DFT results

Formula, Space group, Case, Method, Result
MnP-type palladium monosilicide, -, "under uniaxial strain of -3.6% in the [001] direction, other dimensions fixed", LDA, density of states within about 0.2 eV of the Fermi level 0.272 states/eV per atom
MoTi2S5Se, No. 8, -, rVV10, density of states within about 0.2 eV of the Fermi level 0.546 states/eV per atom; shear modulus (Hill average) 23.84 GPa; Young's modulus (Hill average) 61.66 GPa; Poisson's ratio (Hill average) 0.293